First-principles data

| formula | system | functional | remark | log k (base 10, k in s⁻¹) for the surface reaction from the adsorbed state at 250 °C |
|---|---|---|---|---|
| methyl-terminated amorphous SiO2 with residual OH (2.8 Si-CH3 and 1.4 OH per nm²), a model of SiOCH | reaction benzotriazole → C6H4N3* + H* (by N-H scission, opening one of the surface's Si-O bonds), 1.45 nm² surface unit cell, gas-phase pressure of 10 Pa | transition-state theory on ωB97M-V//r2SCAN+rVV10 | r2SCAN+rVV10 missed its lab check on sticking probabilities; one patch of a glass that a learned potential made; the slab may have a lower form; with estimated vibrations | -6.9 |
| a-Al2O3 with a surface OH coverage of 7.2 per nm² | reaction O-H* + Ru(tmm)(CO)3 → O-Ru(CO)3(tmm·H)* (Ru(tmm)(CO)3 = tricarbonyl(trimethylenemethane)ruthenium) at a full inhibitor layer of butylphosphonic acid (bound by BuPO3H2 + OH* → PC4H10O3* + H2O; 5.4 per nm²), 1.11 nm² surface unit cell, gas-phase pressure of 10 Pa | transition-state theory on HSE06-D3(BJ)//r2SCAN+rVV10 | not checked against measurements; a structure isn't fully relaxed; from a constrained structure, not a true saddle; one patch of a glass that a learned potential made; the reference layer relaxed to a lower form; the slab has a lower form; with estimated vibrations | -121.6 |
| a-Si3N4 with 4.3 NH2/nm² and 4.3 NH/nm² | reaction [C2H3O2]* + HfI4 → I* + [C2H3O2]HfI3 at a full inhibitor layer of acetic acid (bound by AcOH + NH2* → C2H3O2* + NH3; 4.3 per nm²), 1.16 nm² surface unit cell, gas-phase pressure of 10 Pa | transition-state theory on ωB97M-V//r2SCAN+rVV10 | not checked against measurements; its edge-sharing tetrahedra may be unusually reactive; one patch of a glass that a learned potential made; the slab has a lower form; with estimated vibrations | -15.5 |
| clean Ru(0001) surface | reaction HfCp(NMe2)3 → Hf(C5H5)(NMe2)2* + NMe2* (HfCp(NMe2)3 = (cyclopentadienyl)tris(dimethylamido)hafnium) at a full inhibitor layer of butanethiol (bound by BuSH → C4H9S* + ½ H2; 5.7 per nm²), 1.57 nm² surface unit cell, gas-phase pressure of 10 Pa | transition-state theory on optB88-vdW//r2SCAN+rVV10 | not checked against measurements; a surface atom is drawn up, over an unknown barrier; from a constrained structure, not a true saddle; the inhibitors move aside, over an unknown barrier; with estimated vibrations | -70.1 |
| a-HfO2 with a surface OH coverage of 6.7 per nm² | reaction Hf(NMe2)4 → HfC8H24N4(H)* (in which the surface's O-H bond parts, with what it took from the surface in brackets; Hf(NMe2)4 = tetrakis(dimethylamido)hafnium) at a full inhibitor layer of ethanol (bound by EtOH + OH* → C2H5O* + H2O; 5.9 per nm²), 1.19 nm² surface unit cell, gas-phase pressure of 10 Pa | transition-state theory on rev-vdW-DF2//r2SCAN+rVV10 | not checked against measurements; one patch of a glass that a learned potential made; with estimated vibrations | -13.5 |
| W(110)-(2×1)-O (0.5 ML, threefold hollow sites) | reaction SiMe3(NMe2) → SiMe3* + NMe2* (SiMe3(NMe2) = (dimethylamino)trimethylsilane), 1.13 nm² surface unit cell, gas-phase pressure of 10 Pa | transition-state theory on rev-vdW-DF2//r2SCAN+rVV10 | this method missed its lab check on sticking probabilities; with estimated vibrations | 3.6 |